[HSE06 (relaxed in HSE06)] V_O defect in amorphous InGaZnO4, 168-atom sample no. 8, Fermi level at the conduction band minimum, against ½O2 (remark: a learned potential made the glass; not checked against measurements; corrected for the glass's own relaxation): ΔE_f of the most stable configuration among the sites, q = +2 = 2.21 eV